the reaction SiClF3* → SiClF2* + F* on Si-terminated MnP-type RhSi(011) (axes b < a < c) by harmonic transition-state theory on RPBE//rev-vdW-DF2 => log10 of the reverse rate constant in s⁻¹ at 300 °C, per site at unit coverages -3.6, log₁₀ of the surface reaction probability per collision from the gas phase at 300 °C -14.5
gas-phase reaction Cr(CO)5(NMe3) → Cr(CO)4(NMe3) + CO by PBE0-D3(BJ) (remark: this method missed its lab check) => ΔH_diss(298 K) of the bond 152.9 kJ mol⁻¹, reaction entropy ΔSr (298 K, 1 bar) 182 J/(mol K)
a-SiO2 slab with 4.1 surface OH per nm², reaction O-H* + MoO2Cl2 → O-MoO2Cl* + HCl at a full inhibitor layer of (diethylamino)trimethylsilane (bound by SiMe3(NEt2) + H* → SiC3H9* + C4H11N; 2.8 per nm²), 1.45 nm² surface unit cell by r2SCAN+rVV10 (remark: one patch of a glass that a learned potential made; the slab has a lower form) => atoms-in-molecules (AIM) charge of the reacting O atom at the transition state -1.40 e, atoms-in-molecules (AIM) charge of the reacting H atom at the transition state 0.52 e, atoms-in-molecules (AIM) charge of the reacting Mo atom at the transition state 2.54 e, atoms-in-molecules (AIM) charge of the reacting Cl atom at the transition state -0.58 e
amorphous 2:2:1 indium-gallium-zinc oxide, O atom (bonded to 2 Ga and 1 Zn at 1.82 to 1.94 Å), pristine, quenched model 7 by r2SCAN with semicore states (remark: such values missed their lab check; a learned potential made the glass; the sign means little, as η is near 1) => ¹⁷O NMR quadrupolar coupling parameter C_Q 3.82 MHz
isolated system of one neutral scandium atom and one neutral zinc atom, lowest electronic state found, head-on collision, vs. center-of-mass energy by scalar-relativistic ωB97M-V (remark: not checked against measurements) => minimum interatomic separation R_min in a collision at 1 eV 2.330 Å, minimum interatomic separation R_min in a collision at 3 eV 1.937 Å, minimum interatomic separation R_min in a collision at 10 eV 1.569 Å, minimum interatomic separation R_min in a collision at 30 eV 1.262 Å, minimum interatomic separation R_min in a collision at 100 eV 0.968 Å, minimum interatomic separation R_min in a collision at 300 eV 0.725 Å
2-atom Mo cluster on a free-standing MoS2 monolayer with 1/16 of the top-layer S atoms removed, unreacted adsorbed state by DFT (PBEsol) (remark: the same calculation in r2SCAN+rVV10 missed its lab check; only one of the forms has an atom in the vacancy; rests on an intact structure that is metastable against reacting with the surface; the flat form isn't level) => energy of the heaped or upright form less the flat-lying form 3.29 eV
the reaction ScI3* + AlI2* → AlI3* + ScI2* on Al/Sc-terminated Al3Sc(111) by harmonic transition-state theory on rev-vdW-DF2 (remark: this method missed its lab check on barriers; the barrier may be too low, as DFT didn't follow the whole path) => log10 of the reverse rate constant in s⁻¹ at 300 °C, per site at unit coverages 13.1
bare TiN(100), Ru atom (in C5H5Ru; bonded to 5 C, and to N of the surface) of the adsorbed product of the step RuCp2 → Ru(C5H5)* + C5H5*, coverage 0.86 per nm² by r2SCAN ΔSCF on r2SCAN+rVV10 geometries (remark: its lab check passed, but had no case like this; its calibration, in a metal, may not carry over; the product may have lower forms; less sure for a transition metal in a compound) => Ru 3d5/2 binding energy (referenced to the Fermi level, calibrated to one measured line) 279.59 eV